DFT results

At the r2SCAN+rVV10 level, Cl2 adsorbed on chlorinated rutile TiO2(110), with 2.6 terminal Cl and 2.6 bridging Cl per nm² (coverage 0.87 per nm², intact) shows a minimum Cl-Ti distance between adsorbate Cl and surface Ti of 2.81 Å and a maximum change in Cl–Cl bond length upon adsorption of 0.080 Å.